Calculated properties

With HSE06-D3(BJ), we obtain for the band of the Si-O stretch of O bonded to Hf and Si (mixed with the Hf-O stretch of O bonded to Hf and Si; one mode per cell) at the reacting site after the step O-HfCl3* + H2O2 → O-HfCl2(OOH)* + HCl (earlier: HfCl4 binds at O-H and loses Cl as HCl) on low-cristobalite SiO2(101) (single-silanol coverage: 4.9 nm⁻²) (1.6 nm² supercell) (remark: such values missed their lab check in r2SCAN+rVV10; the product may have lower forms) a harmonic wavenumber of 1031 cm-1.
With HSE06 at r²SCAN's lattice, we obtain for the complex formed by a Si-for-Ga substitution and a Mg-for-Ga substitution (Si_{Ga}–Mg_{Ga}) in β-Ga2O3 (charge 0, at a 6-fold site of Ga and a 4-fold site of Ga, C1 symmetry, local vibrational mode: the 2nd highest of 4, mainly a stretch of O-Si) (remark: its lab check passed, but had no case like this) a harmonic wavenumber of 892 cm-1.
Calculations on the band of the bend of IrH bonded to 9 Ir (the lower in wavenumber of 2 such; one mode per cell) at the reacting site after the step H2O → OH* + H* (H2O dissociates at a bond to H) on pristine Ir(111) slab (1.0 nm² supercell) with DFT (PBEsol) (remark: such values missed their lab check in r2SCAN+rVV10; the product may have lower forms) yield a harmonic wavenumber of 365 cm-1.
Calculations on the band of the Mo-O stretch of O bonded to Al and Mo (one mode per cell) at the reacting site after the step O-MoCl4* + H2O → O-MoCl3(OH)* + HCl (earlier: MoCl5 binds at O-H and loses Cl as HCl) on hydroxylated α-Al2O3(0001) (15.3 bridging OH/nm²) (1.4 nm² supercell) with rev-vdW-DF2 (remark: such values missed their lab check in r2SCAN+rVV10; the product may have lower forms) yield a harmonic wavenumber of 865 cm-1.
Calculations on the band of the scissor of NH2 bonded to Hf and Si (mixed with the scissor of NH2 bonded to Hf; scissor of NH2 bonded to Si; 2 modes per cell) at the reacting site after the step N-HfCl(NH2)2* + NH3 → N-Hf(NH2)3* + HCl (earlier: HfCl4 binds at N-H and loses Cl as HCl, then NH3 replaces the grafted group's Cl with NH2, releasing HCl (twice)) on β-Si3N4(0001) with surface densities of 6.0 nm⁻² for NH2 and 6.0 nm⁻² for NH (1.5 nm² supercell) with rev-vdW-DF2 (remark: such values missed their lab check in r2SCAN+rVV10; the product may have lower forms) yield a harmonic wavenumber (intensity-weighted mean) of 1527 cm-1.
With DFT (PBEsol), we obtain for the complex formed by substitutional N and substitutional B (N_{Ge}–B_{Ge}) in Ge (at the measured lattice, charge 0, C3v symmetry, local vibrational mode: the highest of 3, 2-fold degenerate) a harmonic wavenumber (64-site cell, one k-point) of 633 cm-1.
Calculations on N on O's site next to interstitial Zn in wurtzite ZnO in P63mc (charge +1, C1 symmetry, further mode above the host's phonon bands: the 2nd highest of 2, largest on an O with 4 Zn as neighbours) with DFT (r2SCAN) yield a harmonic wavenumber of 618 cm-1.
With r²SCAN+rVV10, we obtain for the band of the bend of SiH bonded to three Si (4 modes per cell) beside the reacting site before the step SiH3CH3(g) → SiH3* + CH3* (at two bonded surface atoms (bare Si and bare Si)) on Si(110) with adsorbed H covering the rest of the surface (1.3 nm² supercell) a harmonic wavenumber (intensity-weighted mean) of 630 cm-1 and a harmonic wavenumber with D in place of H of 470 cm-1.
Calculations on the band of the antisymmetric Ru-O stretch of O bonded to four Ru (the lower in wavenumber of 2 such; one mode per cell) at the reacting site after the step RuCp2 → Ru(C5H5)* + C5H5* on Ru(0001) with 0.25 ML of O in hcp hollows, (2×2) (1.0 nm² supercell) with rev-vdW-DF2 (remark: such values missed their lab check in r2SCAN+rVV10; another conformer than in r2SCAN+rVV10; the product may have lower forms) yield a harmonic wavenumber of 399 cm-1.
Calculations on the band of the bend of CH bonded to two C and three W (mixed with the bend of CH bonded to two C and W; the highest in wavenumber of 3 such; one mode per cell) at the reacting site after the step RuCp2 → Ru(C5H5)* + C5H5* on pristine W(110) slab (1.1 nm² supercell) with rev-vdW-DF2 (remark: such values missed their lab check in r2SCAN+rVV10; the product may have lower forms) yield a harmonic wavenumber of 1165 cm-1.
With RPBE at r²SCAN's lattice, we obtain for the complex formed by a Mg-for-Al substitution and a B-for-Al substitution (Mg_{Al}–B_{Al}) in AlN (charge 0, Cs symmetry, local vibrational mode: the highest of 3, mainly a stretch of N-B) a harmonic wavenumber of 1061 cm-1.
With DFT (r2SCAN), we obtain for the complex formed by a P-on-In antisite and a C-for-P substitution (P_{In}–C_{P}) in InP (charge +1, C3v symmetry, local vibrational mode: the 7th highest of 8 found about its light atoms, in a phonon gap) (remark: its lab check passed, but had no case like this; further local modes may be missing) a harmonic wavenumber of 210 cm-1 and a harmonic wavenumber (¹³C in place of ¹²C at the defect's C) of 210 cm-1.
Calculations on the complex formed by H in an interstitial position and a Ti-for-Hf substitution (H_{i}–Ti_{Hf}) in ordered Hf0.5Zr0.5O2 in Pc, #7 (polar orthorhombic phase, Hf and Zr in alternate (001) planes, charge 0, C1 symmetry, local vibrational mode: the 3rd highest of 3, a bend or wag of H across its bond to O) with RPBE at r²SCAN's lattice (remark: may lie within the host's longitudinal optical band) yield a harmonic wavenumber of 787 cm-1.
With r²SCAN+rVV10, we obtain for a gain peak (mostly the antisymmetric deformation of CH3 bonded to three Mo) in the infrared difference spectrum (after less before, reacting groups only, field normal to the surface, 20 cm-1 line width) of the step AlMe2(OiPr) → AlMe(OiPr)* + Me* on pristine Mo(110) slab (1.1 nm² supercell) (remark: such values missed their lab check in r2SCAN+rVV10; the product may have lower forms) a harmonic wavenumber of 1294 cm-1.
With DFT (r2SCAN), we obtain for the complex formed by a Zr-for-La substitution and a Si-for-La substitution (Zr_{La}–Si_{La}) in A-type La2O3 (charge +2, C1 but nearly Cs symmetry, local vibrational mode: the 4th highest of 4 found about its light atoms) (remark: its lab check passed, but had no case like this) a harmonic wavenumber of 776 cm-1 and a harmonic wavenumber (³⁰Si in place of ²⁸Si at the defect's Si) of 769 cm-1.
With r²SCAN+rVV10, we obtain for the band of the antisymmetric C-H stretch of CH3 bonded to Si (the higher in wavenumber of 2 such; 3 modes per cell) at the reacting site after the step O-H* + O-SiMe2(NMe2)* → (O)2SiMe2* + HNMe2 (earlier: SiMe2(NMe2)2 binds at O-H and loses NMe2 as HNMe2) on amorphous InGaZnO4 surface model (OH coverage = 6.9 nm⁻²) (1.2 nm² supercell) (remark: such values missed their lab check in r2SCAN+rVV10; one small patch, and a learned potential made the glass; the product may have lower forms) a harmonic wavenumber (intensity-weighted mean) of 3101 cm-1, an anharmonic wavenumber (Morse estimate) of 2974 cm-1 and a harmonic wavenumber with D in place of H of 2293 cm-1.
With HSE06 at r²SCAN's lattice, we obtain for the complex formed by the Ga vacancy and a Si-for-Ga substitution (V_{Ga}–Si_{Ga}) in GaN (charge -1, C1 symmetry, local vibrational mode: the 2nd highest of 6 found about its light atoms, mostly of atoms other than the defect's Si) (remark: the defect has a further local mode, which wasn't calculated; may lie within the host's longitudinal optical band) a harmonic wavenumber of 767 cm-1.
With rev-vdW-DF2, we obtain for the band of the Ni-O stretch of O bonded to Mo and Ni (2 modes per cell) at the reacting site after the step MoO2Cl2 → MoO2Cl* + Cl* on pristine Ni(111) slab (0.8 nm² supercell) (remark: such values missed their lab check in r2SCAN+rVV10; the product may have lower forms) a harmonic wavenumber (intensity-weighted mean) of 327 cm-1.